With r2SCAN+rVV10 shifted to the HSE06 gap, we obtain for monoclinic Li$_{3}$PaI$_{2}$Cl$_{6}$ in C2/m a refractive index at 589 nm at 12° to the c axis of 2.05, a refractive index n along [010] at λ = 589 nm of 2.16 and a principal refractive index at 589 nm (11° from a) of 2.18.
With DFT (r2SCAN), we obtain for cubic VMnFe$_{2}$ in F$\bar{4}$3m a reflectance at a wavelength of 450 nm of 53 %, a reflectance at a wavelength of 550 nm of 59 %, a reflectance at a wavelength of 633 nm of 57 % and a reflectance at a wavelength of 650 nm of 56 %.
With DFT (r2SCAN), we obtain for tetragonal ZrTi$_{2}$Ga$_{4}$ in I4/mmm a shortest Ga–Ga bond length of 2.55 Å, a shortest Ti–Ti bond length of 2.72 Å and a Zr–Ga nearest-neighbor distance of 2.81 Å.
With DFT (r2SCAN), we obtain for monoclinic Mg$_{5}$Zn$_{12}$Ga$_{2}$ in C2/m an average partial charge on magnesium by Bader partitioning of 1.52 e, an average partial charge on zinc by Bader partitioning of -0.62 e and an average partial charge on gallium by Bader partitioning of -0.08 e.
With DFT (r2SCAN), we obtain for monoclinic Y$_{3}$Co$_{4}$Ga$_{2}$ in C2/m a volume magnetization μ$_{0M}$ of 0.39 T and a spin polarisation at the Fermi level of -16 %.
Calculations on trigonal NaPbGaF$_{6}$ in P312 with DFT (r2SCAN) yield an E(VB) − E(VB−1) of 1.46 eV.
With DFT (r2SCAN), we obtain for tetragonal V$_{3}$WFe$_{2}$ in P4/mmm a V–Fe nearest-neighbor distance of 2.57 Å and a V–W nearest-neighbor distance of 2.62 Å.
With r2SCAN shifted to the HSE06 gap, we obtain for alpha-HoSF (remark: 4f levels left out) a calculated absorption onset energy minus bandgap of 0.45 eV, a lowest photon energy with direct absorption coefficient α$_{dir}$ ≥ 10 μm⁻¹ of 4.16 eV, a linear absorption coefficient (direct transitions, 589 nm) of 0.00 per μm and an ideal solar cell efficiency η (thickness L = 0.5 μm, direct absorption) of 9.3 %.
Calculations on monoclinic La$_{3}$CoAl in C2/m with DFT (r2SCAN) yield a La 5d orbital occupancy per atom of 2.3, an occupied La 5d band center relative to the Fermi level of -1.53 eV, a La 4f orbital occupancy per atom of 0.2, an occupied La 4f band center relative to the Fermi level of -1.23 eV, a Co 3d orbital occupancy per atom of 7.9 and an occupied Co 3d band center relative to the Fermi level of -1.73 eV.
Calculations on rhombohedral YNiRh$_{2}$ in R$\bar{3}$m with DFT (r2SCAN) yield a resistivity × MFP, worst axis of 18.5 ×10⁻¹⁶ Ω m².
Calculations on triclinic hafnium titanate in P1 with DFT (r2SCAN) yield a C44 of 60.4 GPa, a C55 of 110 GPa, a C66 of 76.7 GPa, a C14 of 0.9 GPa, a C15 of -7.7 GPa and a C16 of 3.4 GPa.
With DFT (r2SCAN), we obtain for tetragonal Sr$_{8}$GaRh$_{3}$O$_{16}$ in I$\bar{4}$2m a relative change in magnetic moment per unit volumetric strain, (dM/M)/(dV/V) of 0.10 and a B of 130 GPa.
With DFT (r2SCAN), we obtain for rhombohedral YPdAl$_{4}$Ge$_{2}$ in R$\bar{3}$m an interband imaginary permittivity ε″ at 3 eV of 16 and an interband imaginary permittivity ε″ at 5 eV of 9.2.
Calculations on orthorhombic KCeZnSe$_{3}$ in Cmcm with r2SCAN+rVV10 shifted to the HSE06 gap yield a refractive index n (λ → ∞) of 2.14, a high-frequency dielectric constant ε$_{∞}$ of 4.59, an index of refraction at 589 nm of 2.21, a Δn (long-wavelength limit) of 0.103, a birefringence at 589 nm of 0.119 and an Abbe number (ν$_{d}$) of 23.
Calculations on monoclinic Ba$_{2}$LaFeO$_{5}$ in P2$_{1}$/c with r2SCAN+U yield a Ba 5p orbital occupancy per atom of 5.9, a barium 5p band centre (filled states only, valence band top at zero) of -11.03 eV, a La 5d orbital occupancy per atom of 1.3, a lanthanum 5d band centre (filled states only, valence band top at zero) of -2.14 eV, a La 4f orbital occupancy per atom of 0.3 and a lanthanum 4f band centre (filled states only, valence band top at zero) of -1.17 eV.
With DFT (r2SCAN), we obtain for tetragonal Sc$_{2}$O$_{2}$Te in I4/mmm an effective mass of conduction electrons within the a–b plane of 1.0 m₀ and a c-axis electron effective mass of 31 m₀.
Calculations on rhombohedral RaAmO$_{3}$ in R$\bar{3}$c with DFT (r2SCAN) yield a calculated E$_{g}$^dir of 0.87 eV and a calculated SOC-corrected band gap of 0.69 eV.
Calculations on tetragonal NdAuSb$_{2}$ in P4/nmm with r2SCAN+rVV10 yield a bare Drude plasma energy of 4.76 eV, a lowest unscreened intraband plasma energy over electric-field directions of 2.21 eV, an energy of the lowest plasmon mode of 14.39 eV, a fraction of incident sunlight absorbed by an opaque specimen of 43 %, a luminous transmittance of a 10 nm thick film of 19 % and a width of the energy range where the principal components of Re ε differ in sign of 0.07 eV.
Calculations on orthorhombic AgPdSbSe$_{3}$ in P2$_{1}$2$_{1}$2$_{1}$ with r2SCAN+rVV10 shifted to the HSE06 gap yield a calculated absorption onset energy minus bandgap of 0.18 eV, a lowest photon energy with direct absorption coefficient α$_{dir}$ ≥ 10 μm⁻¹ of 1.44 eV, a linear absorption coefficient (direct transitions, 589 nm) of 37 per μm and an ideal solar cell efficiency η (thickness L = 0.5 μm, direct absorption) of 27.7 %.
With DFT (r2SCAN), we obtain for tetragonal Sr$_{2}$Pd$_{4}$GeAs$_{3}$ in P$\bar{4}$m2 a plasma frequency ω$_{p}$ of 4.36 eV, a root mean square (RMS) electron velocity on the Fermi surface of 5.10 ×10⁵ m/s, a ρ$_{0λ}$ product of 14.2 ×10⁻¹⁶ Ω m², a lowest plasma frequency ω$_{p}$ of 3.62 eV, a max. plasma freq. of 4.68 eV and a resistivity × MFP along the best axis of 12.3 ×10⁻¹⁶ Ω m².
With r2SCAN+U+rVV10, we obtain for triclinic CsK$_{2}$TiBr$_{6}$ in P1 an electron DOS mass m$_{de}$ of 8.9 m₀, a 300 K effective density of conduction-band states N$_{C}$ of 6.7e+20 per cm³, a separation between the lowest conduction band and the next one of the same spin of 0.03 eV, an absolute energy difference between the majority- and minority-spin conduction band edges of 0.67 eV, a hole effective mass of 19 m₀ and a m$_{h}$* (DOS) of 7.5 m₀.
Calculations on HfNiRuGa in F-43m with DFT (r2SCAN) yield a Hf–Ni nearest-neighbor distance of 2.66 Å, a Hf–Ru nearest-neighbor distance of 2.66 Å and a Ni–Ga nearest-neighbor distance of 2.66 Å.
Calculations on trigonal ZrPoS in P3m1 with r2SCAN+rVV10 yield an EFG tensor eigenvalue V$_{zz}$ for Zr of -0.33 ×10²¹ V/m², an EFG asymmetry parameter η at the Zr site of 0.00, a magnitude of C$_{Q}$(Zr) of 1.39 MHz, a highest ν$_{NQR}$(Zr) of 0.418 MHz, an EFG tensor eigenvalue V$_{zz}$ for Po of -24.3 ×10²¹ V/m² and an EFG asymmetry parameter η at the Po site of 0.00.
With r2SCAN with spin–orbit coupling, we obtain for Li3GaF6 in C2/c a valence-band spin-splitting energy of 0.00 meV, a linear-in-k valence-band spin-splitting parameter of 0.00 eV Å, a conduction-band spin splitting Δ$_{c}$ of 0.00 meV and a spin-splitting strength α in the conduction band of 0.00 eV Å.
With DFT (r2SCAN), we obtain for hexagonal CuAuSb$_{3}$ in P$\bar{6}$c2 a resistivity × MFP, worst axis of 14.2 ×10⁻¹⁶ Ω m².
With r2SCAN+rVV10, we obtain for monoclinic LiScGeS$_{3}$ in P2$_{1}$/m an energy above hull (E$_{hull}$) of 37 meV per atom, a crystal binding energy relative to isolated atoms of 4.61 eV atom⁻¹ and a D$_{calc}$ of 3.12 g/cm3.
Calculations on monoclinic ScAu$_{8}$Al$_{2}$ in C2/m with DFT (r2SCAN) yield a magnitude of C$_{Q}$(Al) of 3.69 MHz and a highest ν$_{NQR}$(Al) of 1.10 MHz.
Calculations on orthorhombic PtCu$_{4}$Au in Immm with DFT (r2SCAN) yield an interband imaginary permittivity ε″ at 0.5 eV of 14, an interband imaginary permittivity ε″ at 0.75 eV of 24, an interband imaginary permittivity ε″ at 1 eV of 23, an interband imaginary permittivity ε″ at 1.25 eV of 25, an interband imaginary permittivity ε″ at 1.5 eV of 29 and an interband imaginary permittivity ε″ at 2 eV of 22.
With DFT (r2SCAN), we obtain for CaIrPt in Imma a magnetic moment of 0.04 μB per atom.
With DFT (r2SCAN), we obtain for tetragonal NbRh$_{4}$Zn$_{3}$ in P4/mmm an EFG tensor eigenvalue V$_{zz}$ for Nb of -0.20 ×10²¹ V/m², an EFG asymmetry parameter η at the Nb site of 0.00, a magnitude of C$_{Q}$(Nb) of 1.55 MHz, a highest ν$_{NQR}$(Nb) of 0.259 MHz, an EFG tensor eigenvalue V$_{zz}$ for Rh of -3.85 ×10²¹ V/m² and an EFG asymmetry parameter η at the Rh site of 0.61.
With r2SCAN+rVV10, we obtain for RbTaOBr4 in C2 a Rb 4p orbital occupancy per atom of 6.0, a rubidium 4p band centre (filled states only, valence band top at zero) of -9.17 eV, a Ta 5d orbital occupancy per atom of 2.7, a tantalum 5d band centre (filled states only, valence band top at zero) of -3.04 eV, an O 2p orbital occupancy per atom of 4.8 and an oxygen 2p band centre (filled states only, valence band top at zero) of -3.09 eV.
Calculations on La6RhAu3 in P21/c with DFT (r2SCAN) yield a La 5d orbital occupancy per atom of 2.1, an occupied La 5d band center relative to the Fermi level of -1.81 eV, a La 4f orbital occupancy per atom of 0.2, an occupied La 4f band center relative to the Fermi level of -2.09 eV, a Rh 4d orbital occupancy per atom of 8.3 and an occupied Rh 4d band center relative to the Fermi level of -3.08 eV.